{"compound": "LaBiO3", "space_group": "R-3", "method": "PET-OMat-S (machine-learned potential)", "mean phonon thermal conductivity κph at a temperature of 300 K [W m-1 K-1]": 1.970, "in-plane (⊥ c) lattice thermal conductivity at 300 K [W m-1 K-1]": 2.068, "c-axis κ_lat at 300 K [W m-1 K-1]": 1.772, "direction-averaged lattice contribution to the thermal conductivity at 300 K with every element isotopically pure [W m-1 K-1]": 1.970}
{"compound": "Na3WO3F3", "space_group": "R3", "system": "ε_[0001] = +2.4%, uniaxial", "method": "r2SCAN meta-GGA", "remark": "without LO-TO splitting", "top zone-centre optical mode [cm⁻¹]": 933}
{"compound": "LaNi4Al", "space_group": "Cmmm", "method": "HSE06 hybrid DFT", "formation enthalpy [eV/atom]": -0.44, "expt.": "LaNi4Al (P6/mmm): formation enthalpy = -58.6 kcal/mol (aluminum solution calorimetry)"}
{"compound": "MnGa", "space_group": "Cmcm", "system": "shear strain of +3.6% between the [100] and [010] directions", "method": "r2SCAN meta-GGA", "remark": "without LO-TO splitting", "top zone-centre optical mode [cm⁻¹]": 258}
{"compound": "IrPtAg2Cu6", "space_group": "Pm", "method": "DFT (PBEsol)", "computed band gap [eV]": 0.00}
{"compound": "Ni6In2C", "space_group": "Fm-3m", "method": "PET-OMat-S (machine-learned potential)", "lowest q = 0 optical phonon frequency ν_opt (minus sign if imaginary) [cm⁻¹]": 88.63}
{"compound": "BaGaSb", "space_group": "P3m1", "method": "DFT-LDA", "C44 [GPa]": 36.37, "polycrystalline Poisson's ratio ν (Hill average)": 0.268, "aggregate compressional wave velocity VP [km/s]": 3.497, "isotropic aggregate VS [km/s]": 1.970, "elastic Debye temperature θD [K]": 209.9}
{"compound": "PdPtZn10", "space_group": "C2/m", "method": "DFT (PBEsol)", "remark": "without LO-TO splitting", "top zone-centre optical mode [cm⁻¹]": 216}
{"compound": "Mo3CP2", "space_group": "R32", "method": "DFT-LDA", "volume [Å³ per atom]": 12.6}
{"compound": "Li2Sn2BrCl5", "space_group": "P1", "method": "HSEsol", "compression modulus [GPa]": 14}
{"compound": "BaCaTe2", "space_group": "P4/mmm", "method": "PET-OMat-S+D3(BJ) (machine-learned potential)", "volume [Å³ per atom]": 37.6}
{"compound": "α-quartz GeO2", "space_group": "P3121", "system": "+1.5% biaxial strain in the (0001) plane", "method": "SG4", "elastic strain energy [meV per atom]": 0.744, "average in-plane normal stress (+ tensile, − compressive) [GPa]": 0.917}
{"compound": "Al3GaS3Se3", "space_group": "R3", "method": "HSE12s", "computed smallest valence-to-conduction band gap at the same k-point [eV]": 2.185, "hole effective mass (harmonic mean over directions) [m_0]": 0.861}
{"compound": "InGa2N2As", "space_group": "Imm2", "system": "under biaxial strain of +1.5% in the (001) plane", "method": "r2SCAN meta-GGA", "density of electronic states g(E) within roughly 0.2 eV on either side of the Fermi level [states/eV per atom]": 0.092, "elastic strain energy [meV per atom]": 3.166, "average in-plane normal stress (+ tensile, − compressive) [GPa]": 2.068}
{"compound": "CaAuAgSi2", "space_group": "F222", "method": "r2SCAN meta-GGA", "density of electronic states g(E) within roughly 0.4 eV on either side of the Fermi level [states/eV per atom]": 0.269, "max. Γ phonon freq. (computed cell) [cm⁻¹]": 452.5}
{"compound": "Hf2PdAl3", "space_group": "R-3m", "method": "HSE12s", "density of electronic states g(E) within roughly 0.2 eV on either side of the Fermi level [states/eV per atom]": 0.550}
{"compound": "Fr2KBiH2F4", "space_group": "I4/mmm", "method": "r2SCAN meta-GGA", "formation enthalpy [eV/atom]": -1.87}
{"compound": "MoCuPt", "space_group": "I4mm", "method": "r2SCAN meta-GGA", "basal-plane resistivity due to electron-phonon scattering at 300 K [micro-ohm cm]": 15.18, "c-axis electron-phonon resistivity at 300 K [micro-ohm cm]": 19.24, "electron-phonon coupling constant λ": 0.356, "electron mean free path (EMFP) at 300 K [nm]": 7.887}
{"compound": "RuPt2NiAl4", "space_group": "Cmmm", "method": "DFT (PBEsol)", "density of electronic states g(E) within roughly 0.2 eV on either side of the Fermi level [states/eV per atom]": 0.344, "isotropic shear modulus μ (Hill approximation) [GPa]": 74.37, "aggregate Young's modulus Y (VRH) [GPa]": 198.5, "polycrystalline Poisson's ratio ν (Hill average)": 0.335, "aggregate compressional wave velocity VP [km/s]": 5.405, "isotropic aggregate VS [km/s]": 2.694}
{"compound": "HgBiP", "space_group": "R3m", "method": "DFT (PBEsol)", "isotropic shear modulus μ (Hill approximation) [GPa]": 10.73, "aggregate Young's modulus Y (VRH) [GPa]": 28.45, "C11 [GPa]": 54.43, "C12 [GPa]": 25.69, "C13 [GPa]": 16.65, "C33 [GPa]": 31.01}
{"compound": "sphalerite-type CdSe", "method": "PET-OMAD-S+D3(BJ) (machine-learned potential)", "mean phonon thermal conductivity κph at a temperature of 300 K [W m-1 K-1]": 7.110, "direction-averaged lattice contribution to the thermal conductivity at 300 K with every element isotopically pure [W m-1 K-1]": 7.335, "expt.": "CdSe (wurtzite, P63mc): thermal conductivity = 6.2 W/(m K) (single crystal)"}
{"compound": "ZrMnCoGe", "space_group": "F-43m", "system": "+3% (001) biaxial strain, out-of-plane dimension fixed", "method": "r2SCAN+rVV10", "elastic strain energy [meV per atom]": 32.88, "average in-plane normal stress (+ tensile, − compressive) [GPa]": 12.21}
{"compound": "CsCdSb", "space_group": "P63/mmc", "method": "DFT (PBEsol)", "formation enthalpy [eV/atom]": -0.38}
{"compound": "Cu2InGaO4", "space_group": "C2/m", "method": "DFT (PBEsol)", "formation enthalpy [eV/atom]": -1.27}